[r²SCAN molecular dynamics] β-Si3N4(0001) with 6.0 Si-H and 6.0 NH per nm², recoil ejection of NH from the surface, kick along the outward normal to the group NH as a whole, which has 2 N-Si bonds to the surface and whose N lies 1.22 Å below the highest atom, 1.50 nm² cell at 0 K, one trajectory after a recoil of 11.21 eV: rise of the NH (at 80.44 fs) = 3.50 Å, rise of the NH (at 106.24 fs) = 4.00 Å